Simulation summary

With r2SCAN+rVV10, we obtain for the reaction Ta-N + NH3 → Ta-NH2 + H-N of one molecule with one Ta-N bond in Ta₃N₅ (amorphous) (at one 2.06 Å bond picked as typical, with the attacked Ta bonded to 5 N, and the leaving N to 4 Ta at angles of 100°, 112° and 134° to the bond, with the molecule beside it, before it reacts) (remark: a learned potential made the glass; other bonds change too) a Bader charge on Ta at the site of attack of 2.55 e, a leaving N Bader charge of -1.61 e, a QTAIM charge of the molecule's N atom of -1.31 e and a Bader effective charge of the H atom that undergoes transfer of 0.46 e.

Calculations on the reaction Ta-O + H2S → Ta-SH + H-O of one molecule with one Ta-O bond in amorphous Ta2O5 (at one 1.94 Å bond picked for a low product, with the attacked Ta bonded to 6 O, and the leaving O to 2 Ta at an angle of 133° to the bond, before the molecule comes) with r2SCAN+rVV10 (remark: a learned potential made the glass) yield a Bader charge on Ta at the site of attack of 3.00 e and a leaving O Bader charge of -1.15 e.